Calculations on Ge₄NiPd₂Pt (Pm, #6) ((001) biaxial strain, ε_∥ = +1%, ε_⊥ = 0) with DFT (PBE) yield an average nearest-neighbor distance of 2.479 angstrom, a shortest bond length from Pd to its first coordination sphere of 2.450 angstrom and a maximum distance from Pd to its first-shell neighbors of 3.013 angstrom.

With DFT (PBE), we obtain for GeO₄Sn (P-4m2, #115) (at the lattice parameters of ZrSnO₄) an average nearest-neighbor distance of 2.012 angstrom and an average of the 4 shortest interatomic distances from the Ge site of 1.987 angstrom.

Calculations on CdO₂Sn (P4mm, #99) (at the lattice parameters of SnZnO₂) with PBE+D3(BJ) yield an average nearest-neighbor distance of 2.199 angstrom and an average of the 4 shortest interatomic distances from the Cd site of 2.244 angstrom.

With r2SCAN meta-GGA, we obtain for GeHfO₄ (P-4m2, #115) (at the lattice parameters of HfVO₄) an average nearest-neighbor distance of 1.945 angstrom and an average of the 4 shortest interatomic distances from the Ge site of 1.920 angstrom.

Calculations on CCo₂OPb (Fmmm, #69) (at the lattice parameters of BaCo₂CO) with DFT (PBE) yield an average nearest-neighbor distance of 2.067 angstrom and an average of the 16 shortest interatomic distances from the Pb site of 3.271 angstrom.

With DFT (PBEsol), we obtain for fluorite-type Cl₂Sr (Fm-3m, #225) ((001) biaxial strain, ε_∥ = +2%, ε_⊥ = 0) an average nearest-neighbor distance of 3.031 angstrom, a shortest bond length from Sr to its first coordination sphere of 3.031 angstrom and a maximum distance from Sr to its first-shell neighbors of 3.031 angstrom.

With DFT (PBEsol), we obtain for Au₃Ir₃Mn₂ (P-4m2, #115) (at the lattice parameters of Mn₂Co₃Au₃) an average nearest-neighbor distance of 2.645 angstrom and an average of the 12 shortest interatomic distances from the Ir site of 2.669 angstrom.

With DFT (PBEsol), we obtain for wurtzite GaP (P63mc) (+5.4% shear strain between [0001] and [11-20]) an average nearest-neighbor distance of 2.341 angstrom, a shortest bond length from P to its first coordination sphere of 2.341 angstrom and a maximum distance from P to its first-shell neighbors of 2.366 angstrom.